DFT results

With HSE06 on r2SCAN geometries, we obtain for an In atom (neighbours O at 2.01, 2.03, 2.17 and 2.54 Å; H at 1.82 Å; nearest metal Ga at 2.97 Å; 1.62 Å from the defect) at an O vacancy holding one H (charge 0; as H on metal; the missing O was bonded to 2 In, 1 Ga and 1 Zn; nearest metals In at 1.6 Å, Ga at 2.3 Å, Zn at 2.3 Å, In at 2.4 Å and Ga at 3.4 Å) in amorphous InGaZnO4 cooled from the melt at 3 K/ps (remark: a learned potential made the glass; it may ionize in a larger cell; this form is never the stable one in HSE06) a s-projected atomic spin population (PAW sphere) of -0.002 electrons, an atomic p spin population (PAW sphere) of 0.001 electrons and a net spin of d character in the atom's projector augmented-wave sphere of 0.008 electrons.
Calculations on SiO2 (P3121) (α-quartz structure, in biaxial tension in (10-10), equal strains in the plane, free along its normal) with RPBE (remark: past the peak, where the crystal may have given way) yield a mean in-plane true stress σ_∥ (biaxial ε = 19%) of 13.4 GPa.
With PBE0-D3(BJ)//ωB97X-D3(BJ), we obtain for gaseous Ir(CO)(CNMe) (name: carbonyl(methyl isocyanide)iridium) (remark: not checked against measurements; a ground state's spin is unsure; the ion may have a lower form) an adiabatic IP of 7.46 eV.
With scalar-relativistic CCSD(T), we obtain for a pair of neutral C and La atoms in vacuum (lowest electronic state found, relative to the separate atoms) (remark: not checked against measurements) an energy relative to the separated atoms at R = 1.2 Å of 19.05 eV, an energy relative to the separated atoms at R = 1.3 Å of 9.481 eV, an energy relative to the separated atoms at R = 1.4 Å of 3.583 eV, an energy relative to the separated atoms at R = 1.5 Å of -0.024 eV and an energy relative to the separated atoms at R = 1.6 Å of -2.189 eV.
With hybrid DFT (HSE06), we obtain for the Σ3 (110)/(114)[1-10] asymmetric tilt grain boundary in diamond-cubic Si (remark: not checked against measurements; may depend on the cell's size) an E_GB of 0.464 J/m².
With PBE0-D3(BJ)//ωB97X-D3(BJ), we obtain for the gas-phase dissociative ionization e⁻ + NiCl2(NMe3) → NiCl2 + NMe3⁺ + 2 e⁻ (remark: not checked against measurements) a thermodynamic threshold energy at 0 K of 8.92 eV.
Calculations on a substitutional Si impurity at the N site in 2H-AlN (charge +2, spin 3/2, about C3v symmetry, nucleus: Al with 3 N at 1.84 Å and 1 Si at 2.39 Å, 2.39 Å from the atom with the most spin, mean of 3 alike) with hybrid DFT (HSE06) (remark: the isotropic part lacks core polarization) yield an isotropic ²⁷Al HFCC of 14.7 MHz and a ²⁷Al anisotropic hyperfine constant b (A∥ = a + 2b) of 6.77 MHz.
With r2SCAN+rVV10, we obtain for dimethylbis(methylcyclopentadienyl)hafnium adsorbed on amorphous Al2O3 surface with an OH density of 7.2 nm⁻² (2.22 nm² cell) (remark: includes a surface proton's move; one patch of a glass that a learned potential made; the slab has a lower form) a shortest C–H distance between the molecule and the surface (C in the molecule, H in the surface) of 2.23 Å and a net Bader charge on the adsorbed molecule of 0.01 e.
With ωB97M-V/C-PCM//B3LYP-D4, we obtain for the hydrolytic cleavage of the Ge–F bond in Ge(OH)3-F in liquid water (3 further explicit waters, in pure water, associative path) (remark: this method missed its lab check; in ωB97M-V/SMD it lies below a neighboring minimum, so is no barrier from that side) a Gibbs free energy of the second transition state (H transfer) relative to the separated reactants at 25 °C of 7.6 kJ/mol.
With PBE0-D3(BJ)//ωB97X-D3(BJ), we obtain for the gas-phase silylation RhCp(CO)2 + SiH4 → Rh(SiH3)(CO)2 + CpH (remark: not checked against measurements; a lower saddle may exist) an enthalpy of the singlet transition state for step 2 of 2 relative to the separated reactants at 298 K of 117.1 kJ/mol.
With r2SCAN-D4//ωB97X-D3(BJ), we obtain for the gas-phase dissociative ionization e⁻ + HfF4(thf) → HfF3(thf) + F⁺ + 2 e⁻ (thf: tetrahydrofuran) (remark: not checked against measurements) a thermodynamic threshold energy at 0 K of 24.50 eV.
Calculations on a free-standing (100) film of 6 cation layers cut from non-polar orthorhombic (Pbcn) Hf0.5Zr0.5O2 (indexed on a 4.9 × 5.7 × 5.2 Å cell, Hf and Zr in alternate planes, with 2 H2O taken up on each face per 30 Å² cell) with r2SCAN+rVV10 (remark: not checked against measurements) yield an average bond length of 3-fold coordinated surface O of 2.11 Å, an average Bader charge of 3-fold coordinated surface O of -1.33 e, an average bond length d_avg between surface OH and its 1 coordinating cation of 2.01 Å, an average Bader charge of surface OH bonded to 1 cation of -0.68 e, an average bond length of surface OH bridging 2 metal atoms of 2.12 Å and a mean Bader charge q_B of surface OH species shared by 2 metal centres of -0.67 e.
With HSE06 on r2SCAN geometries, we obtain for an O atom (bonded to 1 In and 3 Zn; 3.07 Å from the defect) at interstitial H (charge -1; as H on metal; nearest metals Zn at 1.6 Å, Zn at 1.7 Å, Zn at 2.7 Å, Zn at 2.7 Å and Zn at 2.8 Å) in a-InZnO (In:Zn = 1:5) (remark: such values missed their lab check; a learned potential made the glass; usually not the lowest form at this charge) a ¹⁷O NMR quadrupolar coupling parameter C_Q of 1.99 MHz.
Calculations on the model's only W atom bonded to six W and two O in the electrode in a stack of monoclinic HfO2(010) between W(110) electrodes with PBEsol on r2SCAN geometries (remark: atoms' shifts narrowly missed their lab check; one small model of the interface) yield a W 4f binding-energy shift in the initial-state approximation with respect to the mean peak position in the electrode interior of 0.63 eV.
Calculations on the gas-phase reaction SiH3N(C(CH3)(NCH(CH3)2))(CH(CH3)2) → SiHN(C(CH3)(NCH(CH3)2))(CH(CH3)2) + H2 with CCSD(T)//PBE0-D3(BJ) (remark: the same calculation in ωB97M-V missed its lab check on main-group barriers) yield a single-step activation enthalpy at 298 K of 233.1 kJ/mol.
Calculations on Ni(CH2CHCH) adsorbed on the Al/Ni-terminated NiAl(110) surface with optB88-vdW//rev-vdW-DF2 (remark: the same calculation in rev-vdW-DF2 missed its lab check) yield a formation energy with Ni(s), CH4(g) and H2(g) as reference states of 3.83 eV.